When a S-for-Te substitution (S_Te) (site 1 of 2) in PtLa8As3Te4 in #166 (on 1 of 8 sublattice sites) is calculated with PET-OMAD-S (machine-learned potential), the substitution energy is -0.73 eV.
When Ta substituting for Nb (next to 4 Ge, 4 Nb, 4 Ni and 1 Si) in Nb2Ni2GeSi in P4mm (1 in 8) is calculated with BEEF-vdW, the substitution energy is 0.25 eV.
We ran HSE06 hybrid DFT on As substituting for O in delafossite CuInO2 in R-3m (1 in 14) (remark: doubtful: it includes the strain energy of another functional's geometry) and found that its substitution energy is 5.52 eV.
When a P-for-S substitution (P_S) in In2S2Se in #109 (on 1 of 16 sublattice sites) is calculated with TM (remark: doubtful: it includes the strain energy of another functional's geometry), the substitution energy is 2.28 eV.
We ran GGA-PBEsol on a P-for-S substitution (P_S) (site 2 of 4) in Sn3ZrS6Te2 in #8 (on 1 of 12 sublattice sites) and found that its substitution energy is 1.45 eV.
When As substituting for P (3-fold site) in Mg2LaZnP3 in P63/mmc (1 in 18) is calculated with r2SCAN-L (remark: doubtful: it includes the strain energy of another functional's geometry), the substitution energy is 0.10 eV.
We ran DFT-LDA on Ge substituting for Si in Ag2ZnSiS4 in Pmn21 (1 in 4) (remark: doubtful: it includes the strain energy of another functional's geometry) and found that its substitution energy is 0.97 eV.
We ran PET-OMat-S (machine-learned potential) on Ni substituting for Ru in BaRu4Sb12 in Im-3 (1 in 8) and found that its substitution energy is -0.09 eV.
When a Cd-for-Cu substitution (Cd_Cu) in copper trifluoride in #204 (on 1 of 8 sublattice sites) is calculated with r2SCAN+D3(BJ), the substitution energy is -1.09 eV.
When a Zn-for-Ga substitution (Zn_Ga) in H3GaNF3 in #5 (on 1 of 6 sublattice sites) is calculated with GGA-PBEsol (remark: doubtful: it relaxed to a cell whose proportions differ from the given one's by over 8%), the substitution energy is 3.61 eV.
We ran GGA-PBEsol on an Au-for-Cd substitution (Au_Cd) in ZnCd2Se3 in #44 (on 1 of 10 sublattice sites) and found that its substitution energy is 2.03 eV.
When an In-for-Sn substitution (In_Sn) (site 2 of 2) in ordered Sn0.8Ge0.2Se2 in #164 (on 1 of 12 sublattice sites) is calculated with DFT-LDA (remark: doubtful: it includes the strain energy of another functional's geometry), the substitution energy is 0.46 eV.
When a Pb-for-In substitution (Pb_In) (site 2 of 2) in In4TlI5 in #12 (on 1 of 12 sublattice sites) is calculated with HSE06 hybrid DFT (remark: doubtful: it includes the strain energy of another functional's geometry), the substitution energy is 1.30 eV.
We ran PET-OMat-S (machine-learned potential) on a Ge-for-As substitution (Ge_As) in ordered AlP0.5As0.5 in #187 (on 1 of 9 sublattice sites) and found that its substitution energy is 0.92 eV.
We ran r2SCAN+D3(BJ) on a C-for-N substitution (C_N) (site 2 of 3) in WYN3 in #6 (on 1 of 21 sublattice sites) (remark: doubtful: it includes the strain energy of another functional's geometry) and found that its substitution energy is 3.83 eV.
We ran r2SCAN meta-GGA on As substituting for S (site 1 of 3) in TiPt4S3Se7 in P3m1 (1 in 9) (remark: doubtful: it includes the strain energy of another functional's geometry) and found that its substitution energy is 0.47 eV.
We ran PET-OMat-S (machine-learned potential) on a Zr-for-Hf substitution (Zr_Hf) in Hf6CN in #163 (on 1 of 24 sublattice sites) and found that its substitution energy is -0.01 eV.
When a Zn-for-Pd substitution (Zn_Pd) in PdLaP in #194 (on 1 of 8 sublattice sites) is calculated with r2SCAN meta-GGA, the substitution energy is 1.55 eV.
When Fe substituting for Co in CoPtPdCu in P4mm (1 in 8) is calculated with r2SCAN meta-GGA, the substitution energy is -0.72 eV.
When an In-for-Al substitution (In_Al) (site 2 of 2) in Al2IrLa in #160 (on 1 of 16 sublattice sites) is calculated with HSE06 hybrid DFT, the substitution energy is 0.54 eV.
When a Hf-for-vanadium substitution (Hf_V) in VAg2AsO6 in #2 (on 1 of 4 sublattice sites) is calculated with GGA-PBEsol, the substitution energy is -1.27 eV.
We ran optB88-vdW on a Re-for-Bi substitution (Re_Bi) (site 1 of 2) in rhombohedral barium bismuth oxide (on 1 of 6 sublattice sites) (remark: doubtful: it includes the strain energy of another functional's geometry) and found that its substitution energy is -3.67 eV.
When Li substituting for Ga (9-fold site) in Nb5Ga4 in P63/mcm (1 in 16) is calculated with HSE06 hybrid DFT, the substitution energy is 2.51 eV.
We ran PET-OMat-S (machine-learned potential) on a Pd-for-Rh substitution (Pd_Rh) in RhBaSbO6 in #149 (on 1 of 6 sublattice sites) and found that its substitution energy is 1.15 eV.